| crystal | space group | case | theory | remark | result |
|---|---|---|---|---|---|
| Mo3Bi10O24 | C2 | negative charge carriers (e⁻) | HSE06 + spin-orbit coupling | - | (S²σ/τ)_max at T = 300 K 4.6 ×10¹⁰ W/(m K² s); (S²σ/τ)_max at T = 600 K 7.0 ×10¹⁰ W/(m K² s); (S²σ/τ)_max at T = 900 K 7.6 ×10¹⁰ W/(m K² s) |
| rhombohedral copper scandium oxide | - | negative charge carriers (e⁻) | r2SCAN + spin-orbit coupling | - | (S²σ/τ)_max at T = 300 K 17 ×10¹⁰ W/(m K² s); (S²σ/τ)_max at T = 600 K 52 ×10¹⁰ W/(m K² s); (S²σ/τ)_max at T = 900 K 89 ×10¹⁰ W/(m K² s) |
| shandite-type Pb2Pd3S2 | - | negative charge carriers (e⁻) | r2SCAN + spin-orbit coupling | The undoped crystal's own electrons and holes change the coefficient by 10 μV/K or more up to 10²⁰ per cm³ at 300 K, up to 10²¹ at 600 K and up to 10²¹ at 900 K, and the second set's often at heavier doping and lower temperature too. Those values hang on the overlap, and on giving electrons and holes the same relaxation time. r2SCAN can close a real gap | (S²σ/τ)_max at T = 300 K 16 ×10¹⁰ W/(m K² s); (S²σ/τ)_max at T = 600 K 30 ×10¹⁰ W/(m K² s); (S²σ/τ)_max at T = 900 K 37 ×10¹⁰ W/(m K² s) |
| AgBiZnO4 | Imma | electrons | HSE06 + spin-orbit coupling | - | (S²σ/τ)_max at T = 300 K 2.1 ×10¹⁰ W/(m K² s); (S²σ/τ)_max at T = 600 K 5.7 ×10¹⁰ W/(m K² s); (S²σ/τ)_max at T = 900 K 10 ×10¹⁰ W/(m K² s) |
| ScInSe2 | R3m | holes | HSE06 + spin-orbit coupling | - | (S²σ/τ)_max at T = 300 K 2.6 ×10¹⁰ W/(m K² s); (S²σ/τ)_max at T = 600 K 6.8 ×10¹⁰ W/(m K² s); (S²σ/τ)_max at T = 900 K 12 ×10¹⁰ W/(m K² s) |
| BiLaSr2O6 | R-3 | negative charge carriers (e⁻) | HSE06 + spin-orbit coupling | - | (S²σ/τ)_max at T = 300 K 9.8 ×10¹⁰ W/(m K² s); (S²σ/τ)_max at T = 600 K 28 ×10¹⁰ W/(m K² s); (S²σ/τ)_max at T = 900 K 45 ×10¹⁰ W/(m K² s) |
| CrAl6Sr4O16 | I-4m2 | negative charge carriers (e⁻) | r2SCAN + spin-orbit coupling | The electrons are so heavy that they may hop rather than move in bands, which the calculation assumes | (S²σ/τ)_max at T = 300 K 2.9 ×10¹⁰ W/(m K² s); (S²σ/τ)_max at T = 600 K 2.1 ×10¹⁰ W/(m K² s); (S²σ/τ)_max at T = 900 K 1.5 ×10¹⁰ W/(m K² s) |
| InAgSeS | Cc | mobile holes (h⁺) | r2SCAN + spin-orbit coupling | The undoped crystal's own electrons and holes change the coefficient by 10 μV/K or more up to 10¹⁹ per cm³ at 900 K, and the second set's often at heavier doping and lower temperature too. Those values, of which some even have their sign reversed, hang on the gap, and on giving electrons and holes the same relaxation time. r2SCAN usually makes a gap too narrow. HSE06 gives these bands a gap of 1.22 eV | (S²σ/τ)_max at T = 300 K 10 ×10¹⁰ W/(m K² s); (S²σ/τ)_max at T = 600 K 31 ×10¹⁰ W/(m K² s); (S²σ/τ)_max at T = 900 K 49 ×10¹⁰ W/(m K² s) |
| CdMgTeSe | I2_12_12_1 | mobile holes (h⁺) | r2SCAN + spin-orbit coupling | - | (S²σ/τ)_max at T = 300 K 11 ×10¹⁰ W/(m K² s); (S²σ/τ)_max at T = 600 K 34 ×10¹⁰ W/(m K² s); (S²σ/τ)_max at T = 900 K 52 ×10¹⁰ W/(m K² s) |
| CdZnTeSe | I212121 | holes | r2SCAN + spin-orbit coupling | The undoped crystal's own electrons and holes change the coefficient by 10 μV/K or more up to 10¹⁸ per cm³ at 900 K, and the second set's often at heavier doping and lower temperature too. Those values hang on the gap, and on giving electrons and holes the same relaxation time. r2SCAN usually makes a gap too narrow. HSE06 gives these bands a gap of 1.41 eV | peak relaxation-time-normalized power factor at 600 K with S at least 100 μV K⁻¹ in absolute value 18 ×10¹⁰ W/(m K² s) |
| SnZn2S4 | I-42m | negative charge carriers (e⁻) | r2SCAN + spin-orbit coupling | - | (S²σ/τ)_max at T = 300 K 4.1 ×10¹⁰ W/(m K² s); (S²σ/τ)_max at T = 600 K 13 ×10¹⁰ W/(m K² s); (S²σ/τ)_max at T = 900 K 21 ×10¹⁰ W/(m K² s) |
| BaAg2SiSeS3 | P1 | electrons | r2SCAN + spin-orbit coupling | - | peak relaxation-time-normalized power factor at 300 K with S at least 100 μV K⁻¹ in absolute value 2.3 ×10¹⁰ W/(m K² s); peak relaxation-time-normalized power factor at 600 K with S at least 100 μV K⁻¹ in absolute value 7.2 ×10¹⁰ W/(m K² s) |
| ZnBa2N2 | I4/mmm | negative charge carriers (e⁻) | r2SCAN + spin-orbit coupling | The undoped crystal's own electrons and holes change the coefficient by 10 μV/K or more up to 10¹⁸ per cm³ at 600 K and up to 10¹⁹ at 900 K, and the second set's often at heavier doping and lower temperature too. Those values hang on the gap, and on giving electrons and holes the same relaxation time. r2SCAN usually makes a gap too narrow. HSE06 gives these bands a gap of 1.21 eV | (S²σ/τ)_max at T = 300 K 9.9 ×10¹⁰ W/(m K² s); (S²σ/τ)_max at T = 600 K 27 ×10¹⁰ W/(m K² s); (S²σ/τ)_max at T = 900 K 47 ×10¹⁰ W/(m K² s) |
| strontium bismuth tantalum oxide (SrBi2Ta2O9) | Aea2 | mobile holes (h⁺) | r2SCAN + spin-orbit coupling | - | (S²σ/τ)_max at T = 300 K 20 ×10¹⁰ W/(m K² s); (S²σ/τ)_max at T = 600 K 30 ×10¹⁰ W/(m K² s); (S²σ/τ)_max at T = 900 K 35 ×10¹⁰ W/(m K² s) |
| PdGeS | Pca21 | holes | r2SCAN + spin-orbit coupling | The undoped crystal's own electrons and holes change the coefficient by 10 μV/K or more up to 10¹⁸ per cm³ at 300 K, up to 10¹⁹ at 600 K and up to 10²⁰ at 900 K, and the second set's often at heavier doping and lower temperature too. Those values, of which some even have their sign reversed, hang on the gap, and on giving electrons and holes the same relaxation time. r2SCAN usually makes a gap too narrow. HSE06 gives these bands a gap of 0.46 eV | peak relaxation-time-normalized power factor at 300 K with S at least 100 μV K⁻¹ in absolute value 11 ×10¹⁰ W/(m K² s) |
| RbBe2(BO3)F2 | R32 | holes | r2SCAN + spin-orbit coupling | - | (S²σ/τ)_max at T = 300 K 14 ×10¹⁰ W/(m K² s); (S²σ/τ)_max at T = 600 K 22 ×10¹⁰ W/(m K² s); (S²σ/τ)_max at T = 900 K 25 ×10¹⁰ W/(m K² s) |